Crystal, Space group, Case, Theory, Electron affinity [eV]
O₄ScTa, P2₁, "(001) slab, 5.1 Å film", PBEsol, 1.42
Hf₃Pt₂Se₁₀, C2/m, "two-dimensional (2D) nanosheet, 2 layers", r2SCAN+D3(BJ)+SOC, 4.71